{"compound": "sodium interstitial in amorphous Zr41Si11N48", "system": "relaxed from the largest voids, mean over sites", "method": "r2SCAN", "remark": "a learned potential made the glass", "Bader charge of Na (at rest) [e]": 0.81, "Bader volume of Na (at rest) [Å³]": 8.1, "magnetic moment of Na (at rest) [μB]": 0, "distance from Na to its nearest atom (at rest) [Å]": 2.43}